Calculated properties

trigonal Co7 Cu1 Nb1 Ta3 (space group P3m1, trigonal) / MGGAC / DOS within ~0.4 eV of E_F 0.916 states/eV per atom / spin polarization near the Fermi level 16.38 % / maximum atom-resolved spin moment 1.585 μB
Pb3MgHg2Te6 (space group Cmmm), at 4 GPa / hybrid DFT (HSE06) / DOS within ~0.4 eV of E_F 0.226 states/eV per atom
monoclinic Al4 Co1 Nb4 Pt3 (space group Pm, monoclinic) / DFT (r2SCAN) / DOS within ~0.4 eV of E_F 0.563 states/eV per atom
monoclinic Hf2 S2 Sn1 Te6 Ti1 (space group P2/m, monoclinic) / DFT (LDA) / DOS within ~0.4 eV of E_F 0.390 states/eV per atom